Calculated properties

When [WOCl2(OH)(H2O)2] in water (distorted octahedral, S = 1/2) is calculated with B3LYP-D4/C-PCM with no outer waters, the shortest tungsten–chlorine bond length is 2.367 Å, the max. W-Cl bond distance is 2.426 Å, the W–O(oxido) bond length is 1.708 Å, the W–O(hydroxo) bond length is 1.948 Å, the shortest W–O(aqua) bond length is 2.157 Å and the greatest tungsten–oxygen bond length to an aqua ligand is 2.351 Å.

When the band of the N-H stretch of weakly hydrogen-bonded NH bonded to two Si (one mode per cell) at the reacting site after the step N-H* + SiH2I2 → N-SiH2I* + HI on β-Si3N4(0001) with 6.0 NH2 and 6.0 NH per nm² (1.5 nm² cell) is calculated with r2SCAN+rVV10 (remark: the product may have lower forms), the mean bond distance of the stretching bonds is 1.016 Å, the bond-projected interatomic force constant in Cartesian coordinates is 39.9 eV/Å² and the length of the H···N hydrogen bond is 2.48 Å.

We ran r2SCAN with semicore states on an In atom (bonded to 6 O at 2.09 to 2.26 Å) in a-InGaZnO (In:Ga:Zn = 5:1:3) (quenched, defect-free, sample ID 1) (remark: such values missed their lab check, which had only other elements; a learned potential made the glass) and found that its ¹¹⁵In C_Q is 137 MHz.

We ran scalar-relativistic r2SCAN on the isolated neutral Mn–Rb diatomic system (best candidate found for the electronic ground state) and found that its E(next) − E(lowest) for the electron configurations found at R = 1.2 Å is 0.05 eV, its E(next) − E(lowest) for the electron configurations found at R = 1.3 Å is 0.04 eV, its E(next) − E(lowest) for the electron configurations found at R = 1.4 Å is 0.14 eV, its E(next) − E(lowest) for the electron configurations found at R = 1.5 Å is 0.21 eV, its E(next) − E(lowest) for the electron configurations found at R = 1.6 Å is 0.16 eV and its E(next) − E(lowest) for the electron configurations found at R = 1.8 Å is 0.34 eV.

We ran HSE06 on r2SCAN geometries on a Ga atom (bonded to 5 O; to 4 O without the defect; 3.82 Å from the defect) at interstitial H (charge -1; as a hydroxyl; nearest metals Ga at 2.4 Å, In at 2.5 Å, In at 2.8 Å, Ga at 2.9 Å and Ga at 3.0 Å) in indium gallium oxide (amorphous, 1 In per 2 Ga) (remark: such values missed their lab check; a learned potential made the glass; it may ionize in a larger cell; metals trap two of the electrons, and in HSE06 such forms are almost never as stable as charge +1) and found that its NQCC C_Q for Ga-71 is -26.0 MHz.

When As incorporated on the B sublattice in BN [F-43m] (defects of charge +2 at 1 × 10²⁰ cm⁻³, no scattering by free electrons or holes) is calculated with PBEsol (partly with r2SCAN force constants) + T-matrix and Boltzmann transport (remark: the same calculation in r2SCAN missed its lab check on dopants that give free carriers; from a small supercell, whose images affect the defect strongly), the average mass-only phonon-defect scattering rate at 3 THz is 0.79 ns⁻¹, the average mass-only phonon-defect scattering rate at 4 THz is 3.3 ns⁻¹, the average mass-only phonon-defect scattering rate at 6 THz is 45 ns⁻¹, the average mass-only phonon-defect scattering rate at 8 THz is 500 ns⁻¹, the average mass-only phonon-defect scattering rate at 12 THz is 94 ns⁻¹ and the average mass-only phonon-defect scattering rate at 16 THz is 66 ns⁻¹.

We ran LAK on r2SCAN geometries on an O atom (bonded to 2 In, 1 Ga and 1 Zn; 2.90 Å from the defect) at an O vacancy (charge 0; the missing O was bonded to 1 In, 1 Ga and 2 Zn; nearest metals Ga at 1.5 Å, In at 1.9 Å, Zn at 2.4 Å, Zn at 2.5 Å and Zn at 3.6 Å) in amorphous InGaZnO4 of low density (5.24 g/cm³) (remark: such values missed their lab check; a learned potential made the glass) and found that its ¹⁷O quadrupole coupling C_Q (eQV_zz/h) is -1.98 MHz.

We ran harmonic transition-state theory on r2SCAN+rVV10//rev-vdW-DF2 on the elementary step CH3CH(CH3)NC(CH3)N* → CH3C(CH3)NC(CH3)N* + H* at the Al/Ni-terminated (110) surface of NiAl (remark: the same calculation in rev-vdW-DF2 missed its lab check on barriers) and found that its log10 of the forward rate coefficient in s⁻¹ at 200 °C is 3.7, its log10 of the forward rate coefficient in s⁻¹ at 300 °C is 5.2, its log10 of the forward rate coefficient in s⁻¹ at 400 °C is 6.3 and its log10 of the reverse reaction rate per site in s⁻¹ at unit coverages and 300 °C is 8.6.

When O-deficient site (V_O) with 2 H added, close to the a-Al2O3/a-InGaZn4O7 interface (0.7 angstroms inside the Al2O3 (amorphous) from interface 1) is calculated with TASK (remark: one site in one model; one charge is only metastable; the same calculation in HSE06 missed its lab check), the (+1/0) charge transition level above the VBM of amorphous InGaZn4O7 is -0.50 eV.

We ran rev-vdW-DF2 on AlH(CH3)2Cl adsorbed on the (110) facet of Al3Ta with Al as the terminating layer and found that its net QTAIM charge on the adsorbate is -0.90 e, its work function change upon adsorption at one adsorbate per 1.4 nm² is 0.27 eV and its top harmonic vibrational frequency of the adsorbed species is 3009 1/cm.

We ran transition-state theory on HSE06-D3(BJ)//r2SCAN+rVV10 with a ωB97M-V cluster correction on the reaction Br* + H* → HBr(g) (recombinative desorption) at two neighbouring rebonded atoms at a step's foot (Si-Br and Ge-H) on otherwise Cl-terminated Si(001)-(2×1) with rebonded SB steps (cell cross-section 4.73 nm² parallel to the surface) (remark: r2SCAN+rVV10 missed its lab check on barriers; the products lie above the transition state; the saddle may be that of another motion) and found that its log10 of the rate constant in s⁻¹ at 400 °C is -4.0, its log10 of the rate constant in s⁻¹ at 600 °C is 0.1, its log10 of the rate constant in s⁻¹ at 800 °C is 2.7 and its log10 of the rate constant in s⁻¹ at 1000 °C is 4.5.

When an ordered monolayer of the silanetriol C6H8O3Si (O-H* + R-Si(OH)3 → O-Si(OH)2R* + H2O, R = phenyl) on α-cristobalite SiO2(101) surface with 4.9 single silanol groups per nm² (2.45 molecules/nm², 1 per cell) is calculated with optB88-vdW on rev-vdW-DF2 geometries (remark: this kind of calculation missed its lab check; such changes were mostly too negative; the silanes aren't cross-linked), the surface-dipole contribution to the work function change on coating (vacuum-level step, no band bending) is 0.23 eV.

We ran r2SCAN + harmonic transition-state theory on a C₃≡Si• defect near the nitrided SiO2/4H-SiC interface on the (0001) and (000-1) faces (0.7 Å into the 4H-SiC from interface 1, the Si face, (0001), of 4H-SiC against nitrided SiO2, total charge 0, reaction: Si• + H2 → Si-H + H) (remark: one path at one site in one model; a doubtful saddle; no saddle lies above both ends; only H's modes are counted; no tunnelling; the same calculation in HSE06 missed its lab check) and found that its forward kinetic isotope effect, kH/kD, at 125 °C is 2.7 and its forward kinetic isotope effect, kH/kD, at 400 °C is 1.9.

We ran r2SCAN-D4//ωB97X-D3(BJ) on the gas-phase dissociative electron attachment e⁻ + MoHCl2 → MoCl2 + H⁻ (remark: not checked against measurements) and found that its 0 K thermochemical threshold energy is 1.81 eV.

We ran r2SCAN meta-GGA on a freestanding 0.89 nm (110) film of Mo [Im-3m] (4-monolayer film, J ∥ [001], 300 K) (remark: not checked against measurements) and found that its Sharvin conductance per unit width is 19.6 G₀/nm, its ballistic conductance per unit area is 1.70 ×10¹⁵ S/m², its conductance per unit cross section relative to bulk in the ballistic limit is 1.38 and its relative conductivity σ/σ_bulk (constant-τ approximation, same τ for both) is 1.18.

We ran r2SCAN+rVV10//rev-vdW-DF2 on NH3 adsorbed on Ru(0001) precovered with 2.9 tmm per nm² (1.02 nm² cell, tmm: trimethylenemethane) (remark: the same calculation in rev-vdW-DF2 missed its lab check on clean surfaces) and found that its E_ads (negative if bound) is -0.44 eV and its weakening of adsorption relative to the clean surface (positive if weaker) is 0.86 eV.

When Ta(NH2)I3 adsorbed on the N termination of epsilon-TaN(10-11) is calculated with RPBE//rev-vdW-DF2 (remark: the same calculation in rev-vdW-DF2 missed its lab check; some starts fell apart, so it may be short-lived), the E_form using solid Ta and HI, NH3 and H2 gases as references is -5.40 eV.

We ran scalar-relativistic LDA on the isolated neutral Se–Lu diatomic system (pair energy minus the sum of the isolated-atom energies, lowest state found) (remark: not checked against measurements) and found that its V(r = 0.35 Å) is 8328.9 eV, its V(r = 0.4 Å) is 5636.3 eV, its V(r = 0.45 Å) is 3953.8 eV, its V(r = 0.5 Å) is 2844.4 eV, its V(r = 0.6 Å) is 1510.9 eV and its V(r = 0.7 Å) is 830.0 eV.

When the aqueous reaction Si(NHSiH3)2F-NHSiH3 + H2F3⁻ (Si–N scission, SiN_x cluster model) (microsolvated by 3 extra waters, 1 mol/L etchant, associative route) is calculated with LC-ωPBE-D3(BJ)/SMD//B3LYP-D4 (remark: this method missed its lab check), the Gibbs energy change ΔG for forming the prereaction complex from the separated reactants at 25 °C is 31.0 kJ mol⁻¹, the Gibbs free energy of the first transition state (Si-F bond formation and H transfer) relative to the separated reactants at 25 °C is 51.3 kJ mol⁻¹, the relative free energy ΔG of the adduct IM1 at 25 °C (separated reactants taken as zero) is 21.3 kJ mol⁻¹, the ΔG‡ of TS2 (4 H transfers) measured from the separated reactants at 25 °C is 26.0 kJ mol⁻¹, the G_rel of intermediate 2 (adduct, 25 °C, reference: reactants at infinite separation) is 1.7 kJ mol⁻¹ and the free energy of adduct intermediate IM3 with respect to the isolated reactants at 25 °C is -2.4 kJ mol⁻¹.

We ran LAK on r2SCAN geometries on an In atom (with a share of the trapped electrons; neighbours O at 2.18, 2.22, 2.24 and 2.34 Å; nearest metal Zn at 2.73 Å; 2.71 Å from the defect) at interstitial H (charge -1; as a hydroxyl; nearest metals Zn at 2.3 Å, Zn at 2.4 Å, In at 2.7 Å, In at 2.7 Å and In at 3.1 Å) in a-InGaZnO (In:Ga:Zn = 5:1:6) (remark: such values missed their lab check, which had only other elements; a learned potential made the glass; metals trap two of the electrons, and in HSE06 such forms are almost never as stable as charge +1; includes a lasting rearrangement of the glass; the sign means little, as η is near 1) and found that its ¹¹⁵In C_Q is -312 MHz and its quadrupole asymmetry parameter η is 1.

When the gas-phase DEA reaction WH2 + e⁻ → WH⁻ + H is calculated with CCSD(T)//ωB97X-D3(BJ) (remark: not checked against measurements), the 0 K thermochemical threshold energy is 1.80 eV.

We ran PBEsol + Landauer transport on the (103) twin boundary in C54 TiSi2 (in the a<b<c setting) (remark: the same calculation in r2SCAN missed its lab check on pure metals' clean boundaries) and found that its resistance–area product (RA) is 1.14 fΩ m², its mean electron reflection probability is 40.1 % and its Landauer–Büttiker conductance per unit area is 0.3516 ×10¹⁵ S/m².

When a free-standing 0.62 nm diameter [001] nanowire of PtSi [Pnma] (12 atoms per repeat, as Pt6Si6, 300 K, current along the wire) is calculated with PBEsol + non-self-consistent spin-orbit coupling on rescaled r2SCAN geometries (remark: not checked against measurements; partly reconstructed from the ideal cut; gapped, so only thermal carriers conduct and the value is very unsure), the ballistic conductance is 0.122 G₀, the ballistic conductance per unit area is 0.0313 ×10¹⁵ S/m², the conductance per unit cross section relative to bulk in the ballistic limit is 0.0804 and the relative conductivity σ/σ_bulk (constant-τ approximation, same τ for both) is 0.0142.

When F on O's site next to W on Hf's site in HfZrO4 [Pc] (an ordered alloy, in its lowest form at each charge) is calculated with r2SCAN meta-GGA (remark: the supercell may bias an open shell's anisotropy; not checked against measurements), the lowest eigenvalue of the elastic dipole tensor in charge state +1, with the Fermi level at the VBM (positive for lattice expansion) is -6.4 eV, the P2 (principal elastic dipole components ordered P1 ≤ P2 ≤ P3, positive = expansive), q = +1, EF = E_VBM is -1.6 eV and the P1 in the +1 charge state for EF = Ev (elastic dipole principal values ordered P1 ≥ P2 ≥ P3, positive for dilatation of the crystal) is 0.3 eV.